Compound, Space group, System, Method, Remark, Result
tantalum(IV) oxide, I41/a, -, MACE-MPA-0 (machine-learned potential), -, lowest q = 0 optical phonon frequency ν_opt (minus sign if imaginary) 51.69 cm^-1
NaCuSe, Cmme, (001) in-plane biaxial strain of -1%, HSE06+BSE, -, median energy of optical excitations 4.668 eV
YIrP, P-6m2, -, vdW-DF3-opt1, without LO-TO splitting, ω_max(Γ) 351 cm^-1
Ni2AgSn6, C2/m, -, DFT (PBEsol), -, average volume per atom 20.8 Å³ per atom
RuRh4Si5, Cmmm, -, DFT (PBEsol), -, ΔEf -0.64 eV atom⁻¹
GaB4As3PSb, P1, "(100) biaxial strain, ε∥ = +2%, ε⊥ = 0", hybrid DFT (HSE06), -, theoretical smallest valence-to-conduction band gap at the same k-point 2.466 eV
Cd4Bi2O, I4/mmm, -, hybrid DFT (HSE06), -, theoretical bandgap energy 0.00 eV
HfZrS4, P-3m1, -, TASK, -, hole effective mass (harmonic mean over directions) 0.885 m0